First-principles data

| compound | symmetry | case | theory | remark | electron affinity [eV] | measured |
|---|---|---|---|---|---|---|
| SnSe2 | R-3m | sheet, 1 layer | r²SCAN+D3(BJ) | - | 5.21 | SnSe2 (P-3m1): electron affinity 5.18 eV (n-type) |
| PtTe | - | (101) surface slab, approx. thickness 14 Å, Se instead of the outermost Te | HISS | - | 4.70 | - |
| Sn5SSe4 (100) | C2/m, monoclinic | thickness t = 12.1 Å | HSE06 | - | 3.89 | - |
| La2GeI2 | R-3m | sheet, 2 layers | HISS | - | 4.46 | - |
| WMo4S4Se6 | - | atomically thin sheet | r²SCAN | doubtful | 4.25 | - |
| Be2SnSiP4 (100) | I-4, tetragonal | thickness t = 10.5 Å | r²SCAN+rVV10 | - | 5.07 | - |
| CsAsH | C2/m | (010) surface, 8.5 Å film | HSE06 | - | 2.32 | - |
| MgHg3Te4 (11-20) | R3m, rhombohedral | thickness t = 9.2 Å | HSEsol | - | 4.01 | - |
| MnS2 | - | sheet | HSE06 | - | 4.94 | - |
| Ga5PAs3Sb (010) | Imm2, orthorhombic | thickness t = 8.1 Å | PBEsol | - | 4.06 | - |
| BaInAlTe4 (100) | P4/nbm, tetragonal | thickness t = 12.8 Å | HSE06 | - | 3.96 | - |
| SrSbS2I (010) | P2_1/m, monoclinic | thickness t = 7.9 Å | HISS | - | 2.79 | - |
| BaSiSe3 | C2/m | (001) surface, 16.0 Å film | rev-vdW-DF2 | - | 2.87 | - |
| Rb2PdF3Cl | Amm2 | (110) surface, 5.3 Å film | vdW-DF3-opt1 | - | 3.45 | - |
| Cd2HgSe2Te (010) | Cm, monoclinic | thickness t = 4.4 Å | HSE06 | - | 3.54 | - |
| FeVO4-IV (001) | - | thickness t = 7.1 Å | HISS | not the ground state | 5.26 | - |
| Mg4ZnSe5 (100) | I-4m2, tetragonal | thickness t = 6.2 Å | BLYP | - | 3.09 | - |
| FeGeOSe | Pca21 | sheet, 2 layers | HSEsol | not the ground state; doubtful: the cells may differ in a second way, such as a distortion that only some of them made, so their differences needn't come from the stated change | 3.87 | - |
| Ti2Te3 | C2/m | (100) surface, 12.0 Å film | HSE06 | doubtful | 4.22 | - |
| Rb5H3Cl2 | C2/m | (100) surface, 6.2 Å film | HSE03 | - | 1.21 | - |
| RbGeSbBr6 (11-20) | P312, trigonal | thickness t = 10.8 Å | rev-vdW-DF2 | - | 4.19 | - |
| PbCdSnS3 (11-20) | P3m1, trigonal | thickness t = 6.0 Å | PBEsol | - | 4.27 | - |
| AgCd2GaSe4 (010) | Cm, monoclinic | thickness t = 4.2 Å | HSE06 | - | 3.53 | - |
| Sr2In2O5 | - | (100) surface slab, around 14 Å in thickness, indices relative to the ordered structure's axes, outermost Sr exchanged for Ca | r²SCAN | - | 2.84 | - |
| Ra2SrPo3 (10-10) | P-3m1, trigonal | thickness t = 13.1 Å | TM | doubtful: the cell's symmetry or starting geometry may have kept it from a lower structure | 3.09 | - |
| SrTl2O2 | R-3m, rhombohedral | atomically thin sheet, 1L | LDA | - | 3.16 | - |
| Hf3TiS5Se3 | - | atomically thin sheet | r²SCAN-L | - | 5.26 | - |
| HfZr2S3Se3 | R3, rhombohedral | atomically thin sheet, 1L | HSE06+D3 | doubtful | 4.97 | - |
| Cs3GaF6 (11-20) | R-3, rhombohedral | thickness t = 10.1 Å | LDA | doubtful: the cells may differ in a second way, such as a distortion that only some of them made, so their differences needn't come from the stated change | 2.04 | - |
| Ga5P3As2 (100) | Imm2, orthorhombic | thickness t = 7.8 Å | mTASK | - | 3.30 | - |
| CdZn2S2Te (11-20) | P3m1, trigonal | thickness t = 8.1 Å | SG4 | - | 3.79 | - |
| Ga2BP3 (010) | Cm, monoclinic | thickness t = 10.9 Å | LDA | - | 5.12 | - |